First-principles data

Sc3Si5 on SiGe(001) by r2SCAN meta-GGA → interface energy E_int 1.11 J m-2